Calculations on the breaking of the W-O bond in a cluster model of WO₃, WO₂(OH)-OWO₂OH, on reaction with Cl⁻ in the aqueous phase (3 further explicit waters, etchant at 1 mol/L, a path on which the metal first binds the new group) with LC-ωPBE-D3(BJ)/SMD//B3LYP-D4 (remark: this method missed its lab check; the change with temperature is unreliable; the metal has fewer neighbors than in many solids, so may react far more easily than its film; the metal may hold too few waters; ωB97M-V's barriers on metals are below measured ones; forms with a further bridge, which can be much lower, were left out) yield a log10 of the Eyring rate constant per bond (s⁻¹) at 80 °C and 1 M etchant of 6.6.
With PBE0-D3(BJ)/SMD//B3LYP-D4, we obtain for the aqueous cleavage of the Si-C bond of Si(OSiH3)2(OH)-CH3 (a cluster model of a low-k organosilicate) by water (3 further explicit waters, in pure water, associative path) (remark: this method missed its lab check; the change with temperature is unreliable) a per-bond log10 TST rate (rate in s⁻¹) in water alone at T = 80 °C of -18.3 and a per-bond log10 TST rate (rate in s⁻¹) in water alone at T = 160 °C of -14.4.
Calculations on silicon–oxygen bond rupture by the combined action of HF and H₃PO₄ in water for the Si(OSiH₃)₂(CH₃)–OSiH₃ cluster representing a low-k organosilicate (3 further explicit waters, etchant at 1 mol/L, its parts already together, associative path) with ωB97M-V/C-PCM//B3LYP-D4 (remark: this method missed its lab check; the change with temperature is unreliable) yield a log₁₀(k_TST/s⁻¹) per bond (80 °C, [preassociated etchant] = 1 M) of -1.2 and a log₁₀(k_TST/s⁻¹) per bond (160 °C, [preassociated etchant] = 1 M) of -0.5.
Calculations on the breaking of the silicon–silicon bond in SiH(SiH₃)₂-SiH₃ (a molecular model of silicon) by HF together with HCl in water (3 further explicit waters, etchant at 1 mol/L, its parts already together, direct path with no adduct) with LC-ωPBE-D3(BJ)/SMD//B3LYP-D4 (remark: this method missed its lab check; the change with temperature is unreliable) yield a log₁₀(k_TST/s⁻¹) per bond (80 °C, [preassociated etchant] = 1 M) of -9.4.
With r2SCAN-D4/SMD//B3LYP-D4, we obtain for the breaking of the Hf-O bond in a cluster model of HfO₂, Hf(OH)₃-OHf(OH)₃, on reaction with F⁻ in the aqueous phase (1 further explicit water, etchant at 1 mol/L, a path on which the metal first binds the new group) (remark: this method missed its lab check; the change with temperature is unreliable; the metal has fewer neighbors than in many solids, so may react far more easily than its film; the metal may hold too few waters; with so few waters the separated reactants lie too high, so the etchant seems too reactive; ωB97M-V's barriers on metals are below measured ones; forms with a further bridge, which can be much lower, were left out) a log10 of the Eyring rate constant per bond (s⁻¹) at 80 °C and 1 M etchant of 3.8.
With ωB97M-V/C-PCM//B3LYP-D4, we obtain for the aqueous cleavage of the Si-Si bond of SiH-Si under the dimer of a nine-atom cage cut from Si(100) and capped with H (a cluster model of silicon) by water (3 further explicit waters, in pure water, direct path with no adduct) (remark: this method missed its lab check; the change with temperature is unreliable) a per-bond log10 TST rate (rate in s⁻¹) in water alone at T = 80 °C of -9.5 and a per-bond log10 TST rate (rate in s⁻¹) in water alone at T = 160 °C of -7.0.
With PBE0-D3(BJ)/SMD//B3LYP-D4, we obtain for the SiF₂O(SiH₂O)₂ ring + OH⁻ reaction (aqueous, Si-O cleavage at SiF₂-O, strained SiO₂ cluster model) (3 further explicit waters, etchant at 1 mol/L, associative path) (remark: this method missed its lab check; the change with temperature is unreliable) a log10 of the Eyring rate constant per bond (s⁻¹) at 80 °C and 1 M etchant of 6.4.
With ωB97M-V/C-PCM//B3LYP-D4, we obtain for the aqueous cleavage of the Si-O bond of Si(OSiH3)2(CH3)-OSiH3 (a cluster model of a low-k organosilicate) by water (helped by F⁻) (3 further explicit waters, etchant at 1 mol/L, associative path) (remark: this method missed its lab check; the change with temperature is unreliable) a log10 of the Eyring rate constant per bond (s⁻¹) at 80 °C and 1 M etchant of -3.2.